First-principles data

Calculations on a B atom occupying a C lattice site adjacent to a S atom occupying a C lattice site in 4H-CSi (P63mc, #186) (4H polytype, charge 0, spin 1/2, on the hexagonal site of C and the quasi-cubic site of C, about C1 symmetry, nucleus: Si with 4 C at 1.88 to 1.90 Å, 2.73 Å from the atom with the most spin) with DD-PBE0 on HSE06 geometries (remark: probably depends on the cell's size; the isotropic part lacks core polarization) yield an isotropic hyperfine constant a(²⁹Si) of 4.75 MHz and an anisotropic ²⁹Si hyperfine constant b (A∥ = a + 2b) of -2.29 MHz.
With HSE06, we obtain for a Ge vacancy near the SiO2/Si0.75Ge0.25(110) interface (Si0.75Ge0.25 strained to Si) (interface 1, 8.7 Å on the Si0.75Ge0.25 side, 2 Ge + 2 Si coordination at the site, E_F = E_V of Si0.75Ge0.25, vs. Ge) (remark: one site in one model; not checked against measurements) a defect formation energy E_f for q = +2 of 4.11 eV, a defect formation energy E_f for q = +1 of 3.80 eV, a defect formation energy E_f for q = 0 of 3.62 eV, a defect formation energy E_f for q = -1 of 4.10 eV, a defect formation energy E_f for q = -2 of 4.94 eV and a defect formation energy E_f for q = -3 of 6.15 eV.
Calculations on a Te atom occupying an As lattice site adjacent to a vacant In site in CuAu-I ordered In0.5Ga0.5As (atomically ordered alloy, global-minimum geometry for each charge state q) with r²SCAN (remark: the spin is unsure; not checked against measurements) yield a defect relaxation volume for q = 0 of -12.7 Å3, a formation energy sensitivity to equibiaxial tensile strain in the (001) plane for the defect with charge 0, ∂E_form/∂ε of 126 meV/%, a min. dE_f/dε over orientations (uniaxial stress ∥ [100], tetragonal cell, tensile ε > 0, q = 0) of 56 meV/% and a maximum strain derivative of the defect formation energy over orientations, uniaxial tension along [100] of the tetragonal cell, charge state 0 of 68 meV/%.
With harmonic transition-state theory on RPBE//rev-vdW-DF2, we obtain for the reaction H2* + Cl* → HCl* + H* on Si-terminated PtSi(011) (axes b < a < c) precovered with 6.3 Cl per nm² (lateral cell area: 1.58 nm²) (remark: the surface itself rearranges) a log10(k_rev/s⁻¹) at 300 °C, per site at unit coverages of -0.5.
Calculations on a Mg atom occupying an Al lattice site in ordered In0.25Al0.75P (P-43m, #215) (chemically ordered alloy) with DD-RSH-CAM yield a r_min(Mg–P), charge state q = 0 of 2.47 Å and an off-centre displacement of the Mg atom at charge 0 of 0.08 Å.
Calculations on an I atom (bonded to Si, and to Ti of the surface; one of 2 alike) of intact adsorbed SiH2I2 on bare anatase TiO2(101) (coverage 0.86 per nm²) with r²SCAN ΔSCF on r²SCAN+rVV10 geometries (remark: its lab check passed, but had no case like this; at best metastable, as a reacted form is lower) yield an I 3d5/2 binding energy (referenced to the vacuum level of the adsorbate-free surface, calibrated to one measured line) of 626.21 eV.
With PBEsol on rescaled r²SCAN geometries, we obtain for the Ar interstitial in O2Ru (P42/mnm, #136) (argon pressure of 1 bar, provided no compound is formed) (remark: not checked against measurements; run without spin, though r2SCAN would give the crystal moments; the small cell strains the interstitial, raising its energy) a log10 of the argon solubility (atoms per host atom) at 100 °C of -118.0, a log10 of the argon solubility (atoms per host atom) at 400 °C of -68.5 and a log10 of the argon solubility (atoms per host atom) at 800 °C of -45.5.
Calculations on 2H-WSe2 (P63/mmc) with P on 2.08% of the Se sites (6.7×10²⁰ cm⁻³) (bulk layered crystal, periodic array of neutral dopants, at the undoped r2SCAN+rVV10 lattice, no spin-orbit coupling) with HSE06 on r²SCAN+rVV10 geometries (remark: this method missed its lab check) yield a theoretical host band gap change from the same number of free holes alone (jellium countercharge, no dopant atoms) of -0.030 eV.
With r²SCAN with half a core hole, we obtain for an O atom (neighbours Ga at 1.82 Å (which has 4 O), Zn at 2.06 Å (4 O), Zn at 2.06 Å (4 O), Zn at 2.07 Å (4 O)) in amorphous phase of In-Ga-Zn-O with 1:1:2 cation stoichiometry (defect-free quenched configuration #7, spectral broadening 1 eV, measured ZnO peak used as the energy calibration standard) (remark: not checked against measurements; a learned potential made the glass) an O K-edge σ_abs at peak 1 of 4 of 1.12 Mb, a peak absorption cross section at the oxygen K edge (2nd peak out of 4) of 0.92 Mb, an O K-edge NEXAFS cross section at the 3rd of 4 maxima of 0.88 Mb and an absolute height of the 4th of 4 oxygen K-edge XAS peaks of 0.59 Mb.
Calculations on an O atom (bonded to 3 In; 3.37 Å from the defect) at an O vacancy (charge +2; the missing O was bonded to 3 In; nearest metals In at 2.3 Å, In at 2.5 Å, In at 2.8 Å, In at 3.2 Å and In at 3.2 Å) in a-In-Zn-O (cation ratio In:Zn = 5:1) with LAK on r²SCAN geometries (remark: such values missed their lab check; a learned potential made the glass) yield a ¹⁷O QCC (C_Q) of 4.39 MHz.
Calculations on the surface reaction SiH2I2_ad → SiHI2_ad + H_ad on Si-terminated CoSi2(111) in the presence of 5.4 coadsorbed Co per nm² (lateral cell area: 1.12 nm²) with RPBE//rev-vdW-DF2 (remark: no saddle was found on the path; it binds differently on the clean surface; the clean surface's value is doubtful; the top lies below the separated reactants or products) yield a difference in the proposed energy profile's maximum, precovered minus clean surface, with the gas phase as energy zero of -2.15 eV.
Calculations on an ordered alloy with B on 1 of 8 Al sites in AlN (P63mc) (wurtzite structure, neutral Al7BN8 cell of symmetry P3m1, in tension along [0001], other stresses relaxed) with r²SCAN (remark: the structure may change to another form before the highest stress) yield a [2-1-10] lateral strain at a longitudinal tensile strain of 19.1% of -1.8 %, a [2-1-10] lateral strain at a longitudinal tensile strain of 20.3% of -1.7 % and a [2-1-10] lateral strain at a longitudinal tensile strain of 21.6% of -1.6 %.
Calculations on the oxidative addition Ru(C6H6)(g) + GeH4(g) → RuH(C6H6)(GeH3)(g) with collision theory for hard spheres 5 Å across (remark: not checked against measurements; no saddle was found, and the real rate may be far lower; one step's saddle wasn't found in DFT; needs a change of spin, so may be far slower; may be far slower at low pressure) yield an upper limit of log10 of the reaction rate constant in cm³ per molecule per second (S = 1 pathway, 100 °C, P → ∞) of -9.5, an upper limit of log10 of the reaction rate constant in cm³ per molecule per second (S = 1 pathway, 200 °C, P → ∞) of -9.5, an upper limit of log10 of the reaction rate constant in cm³ per molecule per second (S = 1 pathway, 300 °C, P → ∞) of -9.4 and an upper limit of log10 of the reaction rate constant in cm³ per molecule per second (S = 1 pathway, 400 °C, P → ∞) of -9.4.
Calculations on an O atom (bonded to 3 Hf at 2.05 to 2.12 Å; 0.3 Å from the defect's centre; 3.1 Å into the monoclinic HfO2 from the interface) at an O vacancy (charge +2; 3.4 Å into the monoclinic HfO2 from the interface) in a stack of monoclinic HfO2(001) on amorphous SiO2 with PBEsol ΔSCF on HSE06 geometries (remark: atoms' shifts narrowly missed their lab check; one small model of the interface; atoms move off their sites; the defect has rebonded away from its first site) yield an O 1s CLS vs. the average BE in the defect-free m-HfO2 interior of 0.56 eV, an initial-state component of the O 1s CLS vs. the mean line in the interior of pristine m-HfO2 of 0.56 eV and a total minus initial-state O 1s binding-energy shift, both referenced to the average inside monoclinic HfO2 without the defect of 0.00 eV.
Calculations on an Os atom occupying a Ga lattice site in GaP (total magnetic moment 1 μB for q = 0 and 2 μB for q = -1) with DD-r²SCAN (remark: the spin is unsure; from an extrapolated curve; such barriers missed their lab check, and real ones can be far lower) yield a classical e⁻ capture barrier (CCD curve crossing, q_initial = 0) of 0.62 eV.
With CCSD(T)//ωB97X-D3(BJ), we obtain for the gas-phase dissociative ionization e⁻ + Si(CH2tBu)Cl3 → SiCl3⁺ + CH2tBu + 2 e⁻ (remark: not checked against measurements) a thermodynamic threshold energy at 0 K of 11.73 eV.